compound & space group & theory & atomic volume [A^3/atom] \\
\hline
orthorhombic In$_8$Rh$_2$CaSr & Pmm2 & GGA-PBEsol & 23.0 \\